Calculated properties

Compound & Space group & Method & Density of states within about 0.4 eV of the Fermi energy [states/eV per atom] \\
\hline
monoclinic Hf$_{5}$S$_{5}$Se$_{3}$Te$_{2}$ & Cm & rVV10 & 0.163 \\